the Hf-Ni-Al compound HfNi12Al3 (#123) was studied in DFT (PBEsol), where its unit cell dimension a equals 3.579 Å and its lattice parameter c equals 14.10 Å.
vanadium tin platinum sulfide (VSnPtS6) (#8) was studied in rVV10, where its unit cell dimension a equals 12.63 Å, its unit-cell edge length b equals 3.575 Å and its lattice parameter c equals 8.282 Å.
tungsten titanium vanadium silicide (W2Ti3V3Si8) (#25) was studied in DFT (r2SCAN), where its unit cell dimension a equals 2.983 Å, its unit-cell edge length b equals 7.924 Å and its lattice parameter c equals 9.506 Å.
Within DFT (r2SCAN), Mn3Ga2Al (P2/m) is found to have a unit cell dimension a of 3.808 Å, a unit-cell edge length b of 3.732 Å, a lattice parameter c of 6.012 Å, a crystal density of 6.787 g/cc, an average distance from each atom to its closest neighbor of 2.657 Å and a mean nearest-neighbour (NN) distance of gallium for a coordination number of 12 of 2.675 Å.